DFT results

Compound	Case	Theory	Remark	N↑ − N↓ summed over all B atoms [electrons]	N↑ − N↓ summed over all C atoms [electrons]	N↑ − N↓ summed over all Mg atoms [electrons]	N↑ − N↓ summed over all N atoms [electrons]
c-BN	carbon dopant on a nitrogen site paired with a magnesium dopant on a boron site, spin-1/2 center with charge +1 and roughly C1 symmetry	PBEsol on HSE06 geometries	probably depends on the cell's size	0.05	0.02	0.02	0.91